1. rutile SnO2 (space group P42/mnm), Be on Sn's site: DD-RSH-CAM (remark: the host's gap may be too wide) transition level above valence band (+2/+1) 2.17 eV, transition level below conduction band (+2/+1) 1.97 eV, transition level above valence band (-1/-2) 2.95 eV, transition level below conduction band (-1/-2) 1.19 eV
2. gold atom replacing molybdenum in a free-standing 2H-MoTe₂ monolayer: dielectric-dependent range-separated hybrid r²SCAN (remark: such values missed their lab check) transition level above valence band (+2/+1) -0.08 eV, transition level below conduction band (+2/+1) 1.99 eV, transition level relative to the vacuum level (+2/+1) -5.48 eV, transition level above valence band (+1/0) 0.47 eV, transition level below conduction band (+1/0) 1.43 eV, transition level relative to the vacuum level (+1/0) -4.93 eV
3. interstitial O in amorphous In-Zn oxide (In:Zn = 1:3), at a site where it rests at charge 0 as a peroxide ion, with O bonded to Zn at 1.94 Å, In at 2.17 Å, and O bonded to Zn at 1.98 Å, In at 2.24 Å, In at 2.63 Å: HSE06 (remark: a learned potential made the glass; not checked against measurements, and a related check on crystals missed; one site in one model; includes a lasting rearrangement of the glass) transition level above valence band (0/-2) 1.52 eV
4. 3R-molybdenum disulphide, Asᵢ: HSE06 (remark: a lower state may be missing; this method missed its lab check) transition level above valence band (+1/-1) 0.52 eV, transition level below conduction band (+1/-1) 0.82 eV
5. 2H-molybdenum diselenide (space group No. 194), Sb_{Mo}: DD-RSH-CAM (remark: this method missed its lab check) transition level above valence band (0/-1) 0.49 eV, transition level below conduction band (0/-1) 0.89 eV
6. zincblende zinc selenide, W_{Zn}: r²SCAN with HSE06 band edges (remark: spin-orbit coupling matters here, and is left out; less sure for a partly filled d or f shell; the host's gap may be too narrow) transition level above valence band (+2/+1) 1.26 eV, transition level below conduction band (+2/+1) 1.16 eV, transition level above valence band (+1/0) 1.98 eV, transition level below conduction band (+1/0) 0.44 eV
7. α-aluminum oxide (space group No. 167), Nᵢ, lowest-energy configuration for each charge state: HSE06 (remark: the same atoms are lower as another defect; a doubtful state; not checked against measurements) transition level above valence band (-1/-3) 5.89 eV, pressure coefficient of the transition level's height above the valence band (-1/-3) 27 meV/GPa, pressure coefficient of the transition level's depth below the conduction band (-1/-3) 25 meV/GPa
8. corundum-type gallium(III) oxide, C_{O}: HSE06 (remark: the host's gap may be too narrow) transition level above valence band (+4/+2) 2.61 eV, transition level below conduction band (+4/+2) 2.03 eV, transition level above valence band (+2/-1) 2.94 eV, transition level below conduction band (+2/-1) 1.70 eV, transition level above valence band (-1/-2) 3.86 eV, transition level below conduction band (-1/-2) 0.78 eV